crystal & symmetry & system & theory & remark & substitution energy E_sub [eV] \\
\hline
Cd3Zn2S3Te2 & Cm, no. 8 & Ga replacing Cd (site 3 of 3), 1 in 9 & LDA & doubtful: it includes the strain energy of another functional's geometry & 0.90 \\